Calculated properties

[r2SCAN] tetragonal UW4C4 (uranium tungsten carbide) (space group I4/m): cell volume per atom = 12.3 Å3/atom
[r²SCAN+U] trigonal FePd2O6 (iron palladium oxide) (space group P3): magnetic moment = 0.11 μB/atom
[r2SCAN] tetragonal intermetallic Ba5Sn3 (space group I4/mcm): density = 4.90 g/cm3, E_coh = 3.27 eV/atom, DOS at the Fermi level = 0.21 per eV per atom
[r²SCAN+rVV10] tetragonal Cl3 Co2 Na3 S2 (space group I4/mmm) (remark: the magnetic order is undecided): magnetic moment = 0.14 μB/atom